First-principles data

P-for-Mo substitution in amorphous Mo2C, unweighted average over sites
functional: RPBE on r2SCAN geometries
remark: not checked against measurements; a learned potential made the glass; some hops end in hardly any well; some hops differ from the host atom's; sites were chosen for an easy hop of the host's atom
activation energy of the vacancy hop relative to that of Mo itself (difference in barriers minus vacancy binding): 0.62 eV